Relaxed structures from a DFT study of interstitial Ag at the Cd core of the Frank partial of interstitial type in CdTe (F-43m)

They can include metastable forms and reference structures, such as a clean host or a free molecule. Learned potentials proposed many of the starting structures, and made any amorphous part.

The defect in the dipole's cell (AgCd312Te312), relaxed in r2SCAN:
625
Lattice="24.1519 -24.6526 0.0031 23.9229 24.6526 -0.1369 0 0 18.5481" pbc="T T T"
Cd 41.7 2.232 -0.068
Te 25.31 3.315 -0.055
Te 33.579 3.402 -0.097
Cd 28.031 4.236 -0.059
Cd 35.879 5.203 -0.105
Te 19.862 7.138 -0.06
Te 28.042 7.094 -0.084
Cd 22.585 8.013 -0.073
Cd 30.711 8.125 -0.102
Cd 38.493 9.327 -0.133
Te 22.67 10.866 -0.089
Te 30.756 10.996 -0.112
Te 14.632 11.634 -0.051
Cd 25.363 11.794 -0.1
Cd 17.409 12.18 -0.071
Cd 33.286 12.337 -0.119
Te 17.384 15.011 -0.09
Cd 28.071 15.632 -0.121
Cd 27.921 -18.436 -0.024
Te 27.922 -15.618 -0.023
Cd 30.613 -14.768 -0.02
Te 14.682 -12.495 0.014
Te 30.623 -11.952 -0.026
Te 22.634 -11.826 -0.022
Cd 33.393 -11.36 -0.027
Cd 17.255 -11.244 -0.004
Cd 25.303 -10.845 -0.028
Te 9.499 -9.477 0.009
Te 33.353 -8.507 -0.035
Te 17.357 -8.401 -0.005
Cd 12.045 -8.158 0.03
Te 25.341 -8.006 -0.031
Cd 36.136 -7.996 -0.035
Cd 19.936 -7.158 -0.021
Cd 28.045 -7.102 -0.033
Cd 6.758 -5.106 0.02
Te 36.081 -5.117 -0.009
Te 19.965 -4.299 -0.021
Te 28.117 -4.25 -0.038
Cd 30.863 -3.434 -0.036
Cd 22.641 -3.303 -0.031
Te 6.708 -2.286 0.003
Te 30.92 -0.536 -0.036
Te 22.624 -0.446 -0.038
Cd 17.051 0.314 -0.028
Cd 25.348 0.461 -0.036
Cd 33.601 0.486 -0.009
Te 17.014 3.324 0.022
Cd 19.741 4.253 -0.034
Te 11.853 8.551 0.027
Cd 14.693 8.766 -0.03
Te 12.216 -5.332 0.056
Cd 11.82 5.794 0.297
Cd 37.805 2.086 0.602
Te 8.068 1.554 2.015
Te 43.095 -2.341 2.139
Cd 40.477 -1.373 2.108
Cd 13.662 -1.039 2.097
Te 37.392 4.433 2.147
Cd 39.911 5.761 2.129
Te 40.231 -5.813 2.208
Cd 42.98 -5.152 2.189
Te 16.002 -4.679 2.24
Cd 8.05 -1.243 2.234
Te 35.069 -0.806 2.241
Te 40.205 1.405 2.159
Cd 5.365 2.39 2.19
Cd 45.54 2.404 2.173
Te 12.855 4.106 2.239
Cd 32.143 4.304 2.232
Te 23.958 7.081 2.247
Te 32.099 7.204 2.216
Cd 26.662 8.02 2.234
Cd 34.54 8.716 2.214
Te 26.724 10.871 2.218
Te 18.639 11.075 2.25
Te 34.678 11.555 2.208
Cd 21.368 11.86 2.234
Cd 29.387 11.9 2.209
Te 21.406 14.698 2.217
Te 29.448 14.754 2.197
Cd 24.096 15.6 2.205
Cd 16.084 16.02 2.23
Cd 32.035 15.96 2.199
Te 24.101 18.433 2.19
Cd 26.753 19.414 2.187
Cd 24.13 23.221 2.172
Te 24.233 -23.261 2.293
Te 29.194 -19.451 2.28
Te 21.392 -19.44 2.307
Cd 24.017 -18.417 2.301
Te 16.005 -16.076 2.304
Te 31.919 -15.756 2.287
Te 23.965 -15.593 2.298
Cd 18.603 -14.908 2.303
Cd 26.622 -14.624 2.29
Te 34.684 -12.36 2.314
Te 18.652 -12.074 2.306
Te 26.637 -11.796 2.292
Cd 13.284 -11.742 2.343
Cd 21.264 -10.926 2.295
Cd 29.339 -10.919 2.289
Te 37.43 -9.071 2.28
Te 21.309 -8.08 2.293
Te 29.379 -8.082 2.284
Cd 15.94 -7.535 2.283
Cd 32.133 -7.343 2.277
Cd 23.979 -7.078 2.289
Te 8.216 -5.861 2.314
Te 32.187 -4.467 2.279
Te 24.032 -4.229 2.28
Cd 34.97 -3.772 2.298
Cd 18.559 -3.394 2.298
Cd 26.739 -3.312 2.28
Te 2.842 -2.404 2.328
Te 18.504 -0.51 2.295
Te 26.774 -0.457 2.273
Cd 29.506 0.433 2.282
Cd 21.209 0.472 2.276
Te 21.164 3.335 2.281
Te 29.454 3.302 2.25
Cd 23.902 4.227 2.267
Cd 15.644 4.586 2.265
Cd 7.69 6.09 2.281
Te 15.836 7.504 2.277
Cd 18.588 8.215 2.261
Cd 13.342 12.718 2.271
Te 13.422 -8.906 2.367
Cd 10.791 -4.599 2.37
Cd 10.534 9.469 2.377
Te 10.864 -1.762 2.465
Cd 37.075 0.087 4.187
Te 39.031 -2.036 4.428
Te 44.244 1.395 4.45
Cd 11.78 5.471 4.449
Cd 38.91 -4.834 4.526
Cd 44.374 -1.414 4.464
Te 4.001 1.44 4.497
Cd 41.59 2.304 4.46
Cd 8.973 2.36 4.541
Cd 35.884 4.995 4.518
Te 41.361 5.096 4.462
Te 35.987 7.864 4.477
Cd 30.714 8.117 4.538
Cd 38.494 9.269 4.487
Te 30.756 10.991 4.528
Cd 25.367 11.8 4.536
Cd 33.287 12.332 4.535
Te 25.42 14.645 4.523
Cd 28.081 15.646 4.514
Cd 20.11 15.701 4.532
Te 20.117 18.523 4.508
Te 28.098 18.487 4.499
Cd 22.8 19.414 4.505
Te 22.848 22.245 4.481
Cd 25.506 -22.243 4.579
Te 25.297 -19.418 4.613
Cd 20.063 -18.522 4.621
Cd 27.934 -18.442 4.6
Te 20.002 -15.711 4.625
Te 27.919 -15.622 4.602
Cd 30.605 -14.765 4.585
Cd 22.633 -14.652 4.616
Te 14.697 -12.544 4.64
Te 30.625 -11.947 4.603
Te 22.631 -11.822 4.617
Cd 33.387 -11.315 4.627
Cd 17.248 -11.235 4.612
Cd 25.301 -10.847 4.611
Te 33.357 -8.472 4.603
Te 17.338 -8.389 4.599
Te 25.341 -8.007 4.607
Cd 36.14 -7.954 4.59
Cd 19.929 -7.177 4.611
Cd 28.045 -7.106 4.603
Cd 6.788 -5.072 4.609
Te 36.087 -5.075 4.603
Te 19.972 -4.316 4.597
Te 28.109 -4.255 4.598
Cd 14.686 -3.937 4.633
Cd 30.852 -3.433 4.593
Cd 22.645 -3.306 4.595
Te 6.822 -2.242 4.579
Cd 4.137 -1.378 4.625
Te 30.914 -0.543 4.595
Te 22.634 -0.45 4.584
Cd 17.101 0.411 4.62
Cd 33.648 0.37 4.571
Cd 25.357 0.458 4.587
Te 25.319 3.312 4.581
Te 33.552 3.323 4.552
Te 16.967 3.364 4.582
Cd 28.041 4.231 4.567
Cd 19.723 4.253 4.59
Te 8.971 5.165 4.604
Te 19.861 7.137 4.581
Te 28.045 7.09 4.55
Cd 22.586 8.012 4.566
Te 11.838 8.315 4.63
Cd 14.646 8.734 4.581
Te 22.675 10.866 4.552
Te 14.597 11.599 4.594
Cd 17.375 12.159 4.564
Te 17.366 14.995 4.552
Te 9.497 -9.482 4.662
Cd 12.022 -8.116 4.686
Te 14.58 -1.08 4.684
Te 12.131 -5.283 4.756
Te 11.715 1.762 4.945
Cd 11.552 -1.096 5.089
Cd 37.712 1.946 5.999
Cd 40.503 -1.363 6.723
Te 40.228 -5.801 6.845
Cd 42.982 -5.153 6.832
Te 43.111 -2.344 6.794
Te 7.678 1.397 6.807
Te 40.417 1.431 6.85
Cd 45.494 2.37 6.774
Cd 39.986 5.794 6.804
Te 32.108 7.181 6.85
Cd 34.586 8.634 6.806
Te 34.698 11.486 6.828
Cd 29.38 11.898 6.841
Te 29.44 14.751 6.834
Cd 24.094 15.606 6.838
Cd 32.015 15.979 6.832
Te 24.106 18.441 6.821
Cd 26.762 19.425 6.812
Cd 24.115 23.245 6.794
Te 24.231 -23.235 6.901
Te 21.375 -19.462 6.936
Te 29.205 -19.397 6.929
Cd 23.999 -18.433 6.922
Te 31.906 -15.707 6.917
Te 23.958 -15.608 6.931
Cd 18.607 -14.877 6.937
Cd 26.62 -14.651 6.926
Te 34.69 -12.394 6.924
Te 18.641 -12.048 6.939
Te 26.623 -11.821 6.927
Cd 29.325 -10.956 6.925
Cd 21.261 -10.92 6.936
Te 37.418 -9.05 6.913
Te 21.303 -8.075 6.932
Te 29.347 -8.12 6.922
Cd 15.968 -7.607 6.946
Cd 32.094 -7.386 6.925
Cd 23.976 -7.076 6.923
Te 16.087 -4.757 6.932
Te 32.113 -4.524 6.919
Te 24.019 -4.227 6.919
Cd 18.602 -3.384 6.915
Cd 26.729 -3.314 6.914
Te 2.837 -2.387 6.92
Te 18.544 -0.507 6.914
Te 26.761 -0.46 6.909
Cd 29.497 0.427 6.904
Cd 21.234 0.475 6.9
Cd 5.077 2.448 6.886
Te 21.155 3.337 6.907
Te 29.443 3.294 6.888
Cd 23.894 4.225 6.893
Cd 32.134 4.28 6.873
Te 37.401 4.583 6.894
Cd 7.715 6.155 6.911
Te 23.96 7.078 6.882
Te 15.814 7.491 6.913
Cd 26.662 8.015 6.866
Cd 18.584 8.216 6.898
Cd 10.54 9.415 6.919
Te 26.72 10.867 6.854
Te 18.632 11.075 6.884
Cd 21.363 11.866 6.867
Cd 13.335 12.739 6.911
Te 21.402 14.708 6.853
Cd 16.072 16.029 6.865
Te 16.009 -16.048 6.956
Cd 13.29 -11.782 6.955
Te 13.436 -8.947 6.975
Te 8.157 -5.846 6.958
Cd 34.904 -3.914 6.953
Cd 8.075 -1.416 6.961
Te 34.764 -0.982 6.975
Cd 15.908 4.54 6.973
Cd 10.689 -4.524 7.089
Te 12.978 4.721 7.104
Te 10.748 -1.755 7.605
Te 12.014 2.137 7.655
Cd 37 -0.118 8.483
Te 14.535 -0.915 8.821
Cd 9.22 2.523 8.811
Te 39.028 -2.029 9.045
Cd 38.878 -4.836 9.148
Cd 44.356 -1.427 9.143
Te 44.279 1.39 9.127
Te 41.387 5.103 9.147
Cd 38.497 9.284 9.143
Cd 33.29 12.324 9.126
Cd 28.068 15.634 9.15
Te 28.068 18.472 9.138
Cd 22.81 19.426 9.137
Te 22.845 22.258 9.118
Cd 25.448 -22.226 9.238
Te 25.283 -19.404 9.245
Cd 27.921 -18.432 9.247
Te 27.923 -15.615 9.249
Cd 22.636 -14.656 9.25
Te 30.627 -11.948 9.247
Cd 33.398 -11.351 9.246
Cd 25.3 -10.852 9.245
Te 33.356 -8.498 9.237
Te 25.332 -8.014 9.243
Cd 36.133 -7.953 9.24
Cd 28.036 -7.117 9.241
Te 28.09 -4.268 9.236
Cd 14.663 -3.758 9.16
Cd 30.829 -3.443 9.239
Cd 22.635 -3.309 9.239
Te 22.616 -0.452 9.23
Cd 17.053 0.311 9.243
Cd 25.337 0.456 9.221
Te 3.927 1.429 9.229
Cd 41.649 2.317 9.214
Te 25.305 3.31 9.214
Te 33.518 3.279 9.205
Cd 28.026 4.228 9.201
Cd 19.742 4.25 9.237
Cd 35.732 5.062 9.165
Te 9.052 5.262 9.221
Te 19.862 7.135 9.213
Te 28.041 7.087 9.183
Te 35.967 7.893 9.166
Cd 22.585 8.01 9.198
Cd 30.708 8.119 9.156
Cd 14.696 8.769 9.243
Te 22.67 10.864 9.184
Te 30.756 10.99 9.155
Te 14.635 11.638 9.22
Cd 25.362 11.793 9.171
Cd 17.409 12.195 9.205
Te 25.41 14.637 9.156
Te 17.379 15.028 9.186
Cd 20.123 15.727 9.172
Te 20.122 18.55 9.159
Cd 20.092 -18.509 9.26
Te 20 -15.702 9.257
Cd 30.615 -14.764 9.253
Te 14.678 -12.531 9.29
Te 22.629 -11.826 9.251
Cd 17.245 -11.258 9.269
Te 9.502 -9.489 9.271
Te 17.352 -8.414 9.269
Cd 12.048 -8.166 9.297
Cd 19.93 -7.165 9.252
Te 12.22 -5.34 9.326
Cd 6.756 -5.1 9.29
Te 36.065 -5.073 9.287
Te 19.959 -4.305 9.252
Te 6.703 -2.281 9.276
Cd 4.043 -1.39 9.264
Te 30.824 -0.555 9.264
Cd 33.559 0.25 9.337
Te 17.014 3.322 9.295
Te 11.855 8.556 9.3
Cd 11.822 5.799 9.571
Cd 37.715 2.131 9.762
Te 8.07 1.556 11.284
Te 42.985 -2.297 11.44
Cd 40.343 -1.308 11.427
Cd 13.666 -1.029 11.368
Cd 45.545 2.407 11.419
Cd 34.518 8.716 11.446
Cd 24.119 23.221 11.439
Te 29.195 -19.448 11.55
Te 37.43 -9.071 11.54
Te 40.206 -5.78 11.481
Cd 42.955 -5.116 11.467
Te 16.001 -4.682 11.514
Te 32.169 -4.474 11.547
Cd 8.055 -1.241 11.503
Cd 21.207 0.469 11.548
Te 40.177 1.484 11.507
Cd 5.367 2.392 11.454
Te 29.425 3.3 11.527
Te 12.855 4.107 11.511
Cd 23.899 4.222 11.537
Cd 32.111 4.302 11.499
Te 37.387 4.468 11.524
Cd 15.645 4.585 11.537
Cd 39.968 5.784 11.472
Te 23.957 7.077 11.518
Te 32.083 7.2 11.484
Te 15.837 7.504 11.549
Cd 26.66 8.017 11.5
Cd 18.59 8.215 11.532
Te 26.723 10.868 11.488
Te 18.641 11.076 11.519
Te 34.674 11.551 11.46
Cd 21.369 11.863 11.505
Cd 29.384 11.901 11.472
Cd 13.343 12.719 11.54
Te 21.407 14.702 11.484
Te 29.449 14.754 11.464
Cd 24.097 15.601 11.476
Cd 16.077 16.049 11.502
Cd 32.034 15.963 11.454
Te 24.101 18.435 11.455
Cd 26.754 19.415 11.459
Te 24.234 -23.26 11.551
Te 21.397 -19.438 11.579
Cd 24.024 -18.416 11.572
Te 15.998 -16.062 11.606
Te 31.92 -15.754 11.56
Te 23.965 -15.593 11.57
Cd 18.606 -14.904 11.584
Cd 26.623 -14.626 11.563
Te 34.685 -12.359 11.587
Te 18.646 -12.072 11.584
Te 26.636 -11.799 11.565
Cd 13.284 -11.748 11.611
Cd 21.26 -10.929 11.57
Cd 29.338 -10.923 11.562
Te 13.421 -8.912 11.637
Te 21.302 -8.083 11.568
Te 29.376 -8.087 11.558
Cd 15.939 -7.538 11.556
Cd 32.131 -7.348 11.551
Cd 23.972 -7.085 11.562
Te 8.218 -5.859 11.579
Cd 10.794 -4.598 11.637
Te 24.017 -4.237 11.556
Cd 34.927 -3.682 11.577
Cd 18.558 -3.397 11.572
Cd 26.723 -3.324 11.554
Te 2.833 -2.402 11.597
Te 35.113 -0.772 11.594
Te 18.503 -0.513 11.569
Te 26.72 -0.469 11.553
Cd 29.431 0.433 11.565
Te 21.162 3.331 11.554
Cd 7.691 6.092 11.554
Te 10.868 -1.76 11.732
Cd 10.535 9.47 11.651
Cd 37.801 2.224 13.387
Cd 44.362 -1.434 13.733
Cd 33.516 0.367 13.686
Te 44.322 1.38 13.728
Cd 11.778 5.467 13.723
Te 22.841 22.239 13.748
Cd 25.517 -22.241 13.834
Te 36.071 -5.107 13.827
Cd 38.886 -4.853 13.823
Te 6.83 -2.245 13.846
Te 38.987 -2.043 13.79
Te 4.011 1.439 13.762
Cd 41.697 2.297 13.783
Cd 8.966 2.359 13.814
Te 33.523 3.337 13.82
Cd 28.024 4.237 13.845
Te 41.394 5.087 13.783
Te 28.035 7.094 13.824
Cd 22.588 8.01 13.839
Te 35.947 7.965 13.759
Cd 30.699 8.128 13.804
Cd 38.501 9.294 13.798
Te 22.678 10.865 13.822
Te 30.751 10.999 13.794
Cd 25.37 11.797 13.808
Cd 17.375 12.159 13.832
Cd 33.275 12.35 13.778
Te 25.425 14.642 13.791
Te 17.366 14.995 13.812
Cd 28.085 15.643 13.785
Cd 20.11 15.702 13.797
Te 20.118 18.526 13.761
Te 28.103 18.484 13.767
Cd 22.804 19.408 13.774
Te 25.3 -19.417 13.883
Cd 20.091 -18.513 13.903
Cd 27.937 -18.443 13.872
Te 20.008 -15.705 13.902
Te 27.918 -15.624 13.876
Cd 30.604 -14.769 13.86
Cd 22.64 -14.65 13.89
Te 14.691 -12.524 13.921
Te 30.621 -11.952 13.878
Te 22.631 -11.821 13.891
Cd 33.383 -11.326 13.902
Cd 17.248 -11.228 13.893
Cd 25.302 -10.849 13.884
Te 9.493 -9.466 13.922
Te 33.35 -8.484 13.877
Te 17.335 -8.384 13.876
Te 25.336 -8.01 13.881
Cd 36.136 -7.985 13.854
Cd 19.928 -7.176 13.888
Cd 28.041 -7.112 13.875
Cd 6.794 -5.076 13.879
Te 19.969 -4.316 13.874
Te 28.096 -4.262 13.874
Cd 14.685 -3.932 13.905
Cd 30.84 -3.455 13.859
Cd 22.641 -3.308 13.874
Cd 4.146 -1.38 13.886
Te 30.837 -0.556 13.875
Te 22.621 -0.452 13.865
Cd 17.102 0.412 13.894
Cd 25.338 0.459 13.878
Te 25.307 3.313 13.859
Te 16.967 3.364 13.856
Cd 19.723 4.252 13.864
Cd 35.751 5.146 13.872
Te 8.968 5.164 13.878
Te 19.862 7.136 13.853
Te 11.837 8.312 13.904
Cd 14.646 8.731 13.853
Te 14.598 11.596 13.863
Cd 12.021 -8.11 13.951
Te 12.13 -5.277 14.026
Te 14.58 -1.075 13.956
Te 11.709 1.763 14.217
Cd 36.884 -0.182 14.292
Cd 11.55 -1.097 14.358
Cd 24.136 23.239 16.047
Te 40.244 -5.828 16.112
Cd 43.001 -5.181 16.103
Te 43.139 -2.374 16.078
Cd 40.531 -1.405 16.062
Te 7.673 1.394 16.08
Te 40.474 1.378 16.11
Cd 45.556 2.381 16.051
Cd 32.116 4.305 16.144
Te 37.386 4.603 16.107
Cd 39.964 5.791 16.109
Te 32.091 7.207 16.119
Cd 26.662 8.02 16.146
Cd 34.528 8.723 16.082
Te 26.723 10.87 16.129
Te 34.671 11.561 16.095
Cd 21.365 11.861 16.136
Cd 29.384 11.9 16.117
Te 21.405 14.702 16.115
Te 29.442 14.752 16.108
Cd 24.099 15.598 16.108
Cd 16.077 16.005 16.135
Cd 32.02 15.976 16.106
Te 24.115 18.433 16.086
Cd 26.771 19.419 16.082
Te 24.28 -23.241 16.17
Te 21.393 -19.459 16.215
Te 29.201 -19.401 16.204
Cd 24.014 -18.43 16.2
Te 16.02 -16.048 16.245
Te 31.903 -15.712 16.192
Te 23.964 -15.606 16.206
Cd 18.613 -14.874 16.218
Cd 26.625 -14.649 16.201
Te 34.688 -12.402 16.199
Te 18.646 -12.045 16.214
Cd 13.283 -11.754 16.234
Te 26.622 -11.82 16.202
Cd 29.324 -10.958 16.2
Cd 21.265 -10.917 16.211
Te 37.421 -9.067 16.179
Te 13.431 -8.922 16.249
Te 21.306 -8.072 16.208
Te 29.343 -8.122 16.196
Cd 15.968 -7.597 16.223
Cd 32.091 -7.399 16.201
Cd 23.979 -7.073 16.2
Te 8.158 -5.848 16.233
Te 16.085 -4.747 16.207
Te 32.115 -4.534 16.187
Te 24.023 -4.224 16.196
Cd 34.918 -4.004 16.186
Cd 18.602 -3.38 16.192
Cd 26.733 -3.311 16.196
Te 2.857 -2.394 16.184
Cd 8.074 -1.418 16.233
Te 34.794 -1.045 16.154
Te 18.542 -0.503 16.192
Te 26.759 -0.456 16.194
Cd 29.487 0.445 16.213
Cd 21.232 0.478 16.184
Ag 37.744 1.885 16.246
Cd 5.071 2.443 16.161
Te 21.154 3.34 16.184
Te 29.434 3.308 16.166
Cd 23.892 4.228 16.176
Cd 15.907 4.539 16.247
Cd 7.711 6.149 16.186
Te 23.96 7.081 16.158
Te 15.813 7.489 16.187
Cd 18.584 8.214 16.17
Cd 10.538 9.407 16.193
Te 18.632 11.072 16.152
Cd 13.335 12.724 16.183
Cd 10.689 -4.523 16.363
Te 12.977 4.717 16.378
Te 10.749 -1.753 16.876
Te 12.009 2.134 16.927
Cd 36.929 -0.218 17.959
Te 14.532 -0.91 18.099
Cd 9.214 2.518 18.086
Te 39.026 -2.094 18.347
Cd 38.9 -4.895 18.424
Cd 14.66 -3.753 18.437
Cd 44.428 -1.424 18.39
Te 44.354 1.383 18.391
Te 41.401 5.04 18.405
Te 35.941 8.026 18.414
Te 25.411 14.638 18.432
Cd 20.13 15.702 18.442
Te 20.141 18.522 18.425
Te 28.068 18.47 18.415
Cd 22.825 19.412 18.407
Te 22.901 22.24 18.381
Cd 25.454 -22.23 18.529
Te 25.284 -19.408 18.526
Cd 20.075 -18.523 18.533
Te 20.006 -15.712 18.531
Cd 22.638 -14.658 18.525
Cd 4.046 -1.396 18.537
Te 3.932 1.424 18.51
Te 9.049 5.258 18.496
